Compound	Space group	System	Theory	Remark	Result	experiment
monoclinic SbP5	Cm	-	PET-MAD-S 1.6+D3(BJ) (machine-learned potential)	-	energy of formation 0.08 eV/atom	-
rhombohedral Pb2Mg2S3Se	R-3m	on the lattice of Pb2Cd2S3Se	DFT-r2SCAN	without LO-TO splitting	top optical phonon 308 cm-1	-
monoclinic ordered Cd0.4Zn0.6O	Cm	+2.4% uniaxial strain along [100]	DFT-PBEsol	doubtful: the gap is so narrow that the bands may be crossed or inverted	calculated band gap 0.04 eV	Cd0.4Zn0.6O (alloy, wurtzite, P63mc): optical gap 2.95 eV (direct, electrodeposited polycrystalline film, optical transmission)
NiSi2	P4/mmm	-	DFT-r2SCAN	-	lowest optical phonon at the zone centre (negative if imaginary) 194.6 cm⁻¹	-
trigonal Li3ScBi2	P-3m1	on the lattice of Li3TbBi2	DFT-r2SCAN	without LO-TO splitting	top optical phonon 355 cm-1	-
trigonal Cs2La2SSe3	P3m1	+0.75% biaxial strain in the (0001) plane	DFT-r2SCAN	-	energy relative to the unstrained cell 0.882 meV/atom; mean in-plane stress, positive in tension 0.527 GPa	-
hexagonal TiRuPt	P6_3/mmc	-	DFT-PBEsol	without LO-TO splitting	top optical phonon 266 cm-1	-
tetragonal Rb2MnCl5Br	I4mm	-	SevenNet-l3i5 (machine-learned potential)	-	lowest optical phonon at the zone centre (negative if imaginary) 38.21 cm⁻¹	-
tetragonal LaV2Si2C	P4/mmm	-	DFT-r2SCAN	-	density of states within about 0.2 eV of the Fermi level 0.579 states/eV per atom; Drude plasma energy (mean over directions) 2.783 eV; Drude plasma energy (in the basal plane) 2.989 eV; Drude plasma energy (along c) 2.317 eV; resistivity times mean free path, ρλ (mean over directions) 20.89 10⁻¹⁶ Ω m²; resistivity times mean free path, ρλ (in the basal plane) 17.29 10⁻¹⁶ Ω m²	-
Sc4BiAs2Te	Cmmm	-	DFT-HSE06	-	energy of formation -1.27 eV/atom	-
Sn2S3Se	P-1	-0.8% biaxial strain in the (100) plane	r2SCAN+D3(BJ)-ATM	-	calculated smallest direct gap 1.265 eV	-
triclinic SrCuAgSiSSe3	P1	on the lattice of SrCuAgGeSSe3	DFT-HSE06	-	calculated band gap 1.66 eV	-
tetragonal BaMg2As2	I4/mmm	-	MACE-MPA-0 (machine-learned potential)	-	volume 26.4 Å³/atom	-
tetragonal Na2CuAsTe4	I-42m	-	DFT-r2SCAN	-	density 4.304 g/cm³; mean distance to the nearest neighbour 2.708 Å; lattice constant a 6.018 Å; lattice constant c 14.80 Å; mean distance from the Te site to its 2 nearest neighbours 2.607 Å	-
tetragonal TiWCu	I4mm	-	vdW-DF2	-	volume 15.8 Å³/atom	-
cubic Ce3InN	Pm-3m	-	DFT-PBEsol	without LO-TO splitting	top optical phonon 377 cm-1	-
trigonal Mg2In2S3Te2	P-3m1	-	r2SCAN+D3(BJ)	-	lowest optical phonon at the zone centre (negative if imaginary) 23.39 cm⁻¹	-
tetragonal Zr2N	I4_1/amd	+4.5% biaxial strain in the (001) plane	DFT-HSE06	-	volume 17.1 Å³/atom	-
BaSe2S	P-421m	-3% uniaxial strain along [100], other dimensions held	DFT-PBEsol	-	energy relative to the unstrained cell 4.451 meV/atom; uniaxial stress, positive in tension -1.815 GPa	-
hexagonal CSi3	P-6m2	-	PET-MAD-S 1.6 (machine-learned potential)	-	volume 14.6 Å³/atom	-
trigonal SrLaAg2Ga2	P-3m1	-	DFT-PBEsol	-	density of states within about 0.2 eV of the Fermi level 0.867 states/eV per atom; shear modulus (Hill average) 18.29 GPa; Young's modulus (Hill average) 48.63 GPa; elastic constant C11 96.84 GPa; elastic constant C12 42.24 GPa; elastic constant C13 37.67 GPa	-
rhombohedral MgGa2Te4	R-3m	-	rVV10	-	shear modulus (Hill average) 13.78 GPa; Young's modulus (Hill average) 35.71 GPa; elastic constant C11 55.98 GPa; elastic constant C12 26.32 GPa; elastic constant C13 12.89 GPa; elastic constant C33 49.27 GPa	-
tetragonal CaAgF4	I4/mcm	-	DFT-r2SCAN	-	density of states within about 0.4 eV of the Fermi level 0.442 states/eV per atom	-
trigonal Ca2LaS3	P-3m1	-	r2SCAN+SOC	-	energy of formation -2.43 eV/atom	-